Calculated properties

crystal; symmetry; system; method; remark; result
Al3PdCa2; P6_3/mmc; Sr replacing Ca (Sr_Ca), 1 in 12; DFT (PBEsol); -; ΔE_sub 0.5 eV
Mn2ScYCSi2(010) slab; Cm; 9.2 Å film; HSE06 hybrid DFT; doubtful; WF 3.8 eV
TaTi2Ge; P4/mmm; -; DFT (PBEsol); -; "N(E) within ~0.2 eV of EF 0.792 states/eV per atom; avg. Fermi velocity vF 2.995 10⁵ m/s; VRH shear modulus G 56.74 GPa; Hill Young's modulus EH 151.5 GPa; elastic stiffness coefficient c11 192.6 GPa; elastic stiffness coefficient c12 155.9 GPa"
Cd2HgMg2S4Se; Imm2; -; r²SCAN+D3(BJ); -; computed band-gap energy 0.0 eV
Rh2Cr; Cmcm; -; DFT (PBEsol); -; E_f -0.1 eV per atom
SnMg2SrSi; I4mm; Ga replacing Sn (Ga_Sn), 1 in 5; AM05; doubtful: it includes the strain energy of another functional's geometry; ΔE_sub 0.1 eV
Bi2MgBa2(110) slab; Cmc2_1; 4.8 Å film; HSE06 hybrid DFT; -; ionization potential (IP) 3.5 eV
In2YBa(110) slab; P4/mmm; 8.3 Å film; r2SCAN meta-GGA; -; computed band-gap energy 0.0 eV
HfAl6SrO12; C2; neutral O-site vacancy (V_O) (site 2 of 6), 40-atom cell; HSE06 hybrid DFT; -; maximum host-atom displacement Δr_max 0.793 Å
hcp Ni; -; Pt at a substitutional site (Pt_Ni), 1 in 36; r2SCAN meta-GGA; -; ΔE_sub -0.2 eV
Ga2Te5; I4/m; Nb replacing Ga (Nb_Ga), 25% Nb; r2SCAN meta-GGA; -; "a 8.137 Å; unit cell dimension c 7.044 Å; average nearest-neighbor distance at the 4-coordinate dopant site 2.753 Å; per-atom volume change ΔV/V0 1.478 %"
Zn2Au2Pd5; C2/m; neutral Pd-site vacancy (V_Pd) (next to 3 Au, 6 Pd and 3 Zn), 36-atom cell, from the pure elements; optPBE-vdW; doubtful: it includes the strain energy of another functional's geometry; defect formation enthalpy ΔHf 1.0 eV
Al7P6As; Imm2; neutral P-site vacancy (V_P) (site 1 of 3), 28-atom cell; DFT (PBEsol); doubtful; "net μ_spin per cell 0.333 Bohr magnetons; largest on-site spin moment 0.031 Bohr magnetons"
SnRh2Y; P4/mmm; Zn replacing Sn (Zn_Sn), 1 in 8; r2SCAN meta-GGA; -; ΔE_sub 0.0 eV
SrZrN2; Imma; -; r²SCAN-L; -; N(E) within ~0.4 eV of EF 0.198 states/eV per atom
SnGa2ZnSr; Imm2; -; r2SCAN meta-GGA; -; "a 4.481 Å; unit-cell edge length b 4.583 Å; unit cell dimension c 11.06 Å"